Computed values

Within optB86b-vdW, a (0001)-oriented surface of Ga2Mg (space group P6_3/mmc, No. 194) (10.2 Å film) (remark: doubtful: it includes the strain energy of another functional's geometry) is found to have a surface energy of 1.30 J/m2.
Within r²SCAN, a (001)-oriented surface of RuGeSi (space group P4/nmm, No. 129) (10.7 Å film) is found to have a surface energy of 1.15 J/m2.
Within SevenNet-l3i5 (machine-learned potential), a (110)-oriented surface of Cu2HfSc3 (space group P4mm, No. 99) (6.7 Å film) is found to have a surface energy of 1.00 J/m2.
Within GGA-PBEsol, a (10-11)-oriented surface of Cu4Ag5 (space group P-3m1, No. 164) (9.5 Å film) is found to have a surface energy of 1.18 J/m2.
Within MS1, a (001)-oriented surface of Pd2Sr3As3 (space group Cmcm, No. 63) (7.9 Å film) (remark: doubtful: it includes the strain energy of another functional's geometry) is found to have a surface energy of 0.71 J/m2.
A (100)-oriented surface of Al2Ni3Co2 (space group C2/m, No. 12) (11.2 Å film) was studied in PET-OMat-S (machine-learned potential), where its surface energy equals 2.31 J/m2.
Within GGA-PBEsol, the (11-20) surface of Au2Cu2Sn3Bi (space group P3m1) (4.3 Å film) is found to have a surface energy of 0.72 J/m2.
A (11-20)-oriented surface of W4NbTa (space group P-3m1, No. 164) (9.0 Å film) was studied in SOGGA (remark: doubtful: it includes the strain energy of another functional's geometry), where its surface energy equals 3.43 J/m2.
The (010) surface of Ta2SnO6 (space group C2/m) (5.8 Å film) was studied in HSE, where its surface energy equals 0.78 J/m2.
A (110)-oriented surface of CuCo2Zr3 (space group P4/mmm, No. 123) (6.7 Å film) was studied in r²SCAN, where its surface energy equals 1.65 J/m2.
A (110)-oriented surface of Ga4CoSc5 (space group P4/mmm, No. 123) (4.5 Å film) was studied in SevenNet-l3i5 (machine-learned potential), where its surface energy equals 0.93 J/m2.
A (001)-oriented surface of KGeTe3 (space group P-1, No. 2) (13.0 Å film) was studied in r2SCAN+rVV10, where its surface energy equals 0.33 J/m2.
A (10-10)-oriented surface of In2CuNi2 (space group P-3m1, No. 164) (3.6 Å film) was studied in SevenNet-0 (machine-learned potential), where its surface energy equals 1.34 J/m2.
A (100)-oriented surface of SnGa8 (space group I4/mmm, No. 139) (8.7 Å film) was studied in r²SCAN, where its surface energy equals 0.34 J/m2.
The (010) surface of Ca2N2S (space group C2/c) (5.8 Å film) was studied in r²SCAN, where its surface energy equals 0.70 J/m2.
Within MS0, a (110)-oriented surface of Au2CaBa (space group Fm-3m, No. 225) (10.7 Å film) (remark: doubtful: it includes the strain energy of another functional's geometry) is found to have a surface energy of 0.36 J/m2.
Within GGA-PBEsol, a (100)-oriented surface of NiCo2 (space group I4/mmm, No. 139) (3.7 Å film) is found to have a surface energy of 2.84 J/m2.
Within DFT-LDA, a (010)-oriented surface of BiIn (space group Pmmn, No. 59) (16.9 Å film) (remark: doubtful: it includes the strain energy of another functional's geometry) is found to have a surface energy of 0.52 J/m2.
Within HSEsol, a (010)-oriented surface of Nb3Ti2N5 (space group C2/m, No. 12) (6.5 Å film) (remark: doubtful: it includes the strain energy of another functional's geometry) is found to have a surface energy of 1.68 J/m2.
Within GGA-PBEsol, a (110)-oriented surface of Cu4Ni5Co (space group P4/mmm, No. 123) (7.0 Å film) is found to have a surface energy of 2.38 J/m2.
A (100)-oriented surface of Ag5F3Br2 (space group C2/m, No. 12) (20.6 Å film) was studied in HSEsol+SOC (remark: doubtful: it includes the strain energy of another functional's geometry), where its surface energy equals 0.41 J/m2.
The (010) surface of InGaNAs (space group Cm) (9.2 Å film) was studied in GGA-PBEsol, where its surface energy equals 0.28 J/m2.
Within GGA-PBEsol, a (110)-oriented surface of Ba4SbBr5 (space group C2/m, No. 12) (19.0 Å film) is found to have a surface energy of 0.32 J/m2.
Within r2SCAN+D4, the (010) surface of AgBi2O3F (space group P21/m) (5.3 Å film) is found to have a surface energy of 0.60 J/m2.
Within HSE, a (10-10)-oriented surface of Sn2CaTe3 (space group P-3m1, No. 164) (3.9 Å film) is found to have a surface energy of 0.36 J/m2.
Within r2SCAN+rVV10, a (110)-oriented surface of Al5Cu4Rh (space group P4/m, No. 83) (9.3 Å film) is found to have a surface energy of 1.89 J/m2.
Within PET-OMAD-S (machine-learned potential), a (001)-oriented surface of Ti3SiC (space group Pnma, No. 62) (11.8 Å film) is found to have a surface energy of 2.29 J/m2.
Within r²SCAN, a (110)-oriented surface of BiNbZr2 (space group P4/mmm, No. 123) (7.8 Å film) is found to have a surface energy of 1.31 J/m2.
Within HSE, the (0001) surface of TaRh3 (space group R-3m) (17.7 Å film) (remark: doubtful: it includes the strain energy of another functional's geometry) is found to have a surface energy of 2.57 J/m2.
A (100)-oriented surface of GaInBSb3 (space group Imm2, No. 44) (8.3 Å film) was studied in r2SCAN+SOC (remark: doubtful: it includes the strain energy of another functional's geometry), where its surface energy equals 0.47 J/m2.
A (100)-oriented surface of IrLaGe2Si (space group I4mm, No. 107) (6.6 Å film) was studied in vdW-DF2 (remark: doubtful: it includes the strain energy of another functional's geometry), where its surface energy equals 0.69 J/m2.
A (100)-oriented surface of Zn4HgS3Se2 (space group Imm2, No. 44) (7.9 Å film) was studied in HSE, where its surface energy equals 0.35 J/m2.